crystal; symmetry; case; theory; result
CoAg; P-3m1, trigonal; substitutional gold on the silver site (site 3 of 3), 16.7% Au; TM; "density of states N(E) averaged over approximately E_F ± 0.4 eV 0.746 states/eV per atom; spin polarisation near the Fermi level -60.27 %; net magnetic moment of the simulation cell (spin only) 10.12 μB; maximum local spin moment 1.808 μB"
PdAg2; Pnma, orthorhombic; -; WC; density of states N(E) averaged over approximately E_F ± 0.4 eV 0.370 states/eV per atom